r2SCAN+rVV10 run on SrF₂(111) surface, top Sr atom (originally bonded to 7 F) carrying 1 CF3COO (the surface has 1 F fewer), 1.29 nm² cell finished: Bader net atomic charge (NAC) of Sr = 1.72 e, total Bader charge on the ligands = -0.88 e, distance the Sr atom is displaced outwards = -0.02 Å, shortest bond length between the Sr atom and the surface = 2.45 Å, no. of Sr-surface bonds left = 6
r2SCAN+rVV10 run on 3R-MoS₂ (space group R3m), Sr on the Mo site (SrMo) finished: Bader charge on Sr for defect charge state q = -1 = 1.29 e, Bader charge on Sr for defect charge state q = -2 = 1.27 e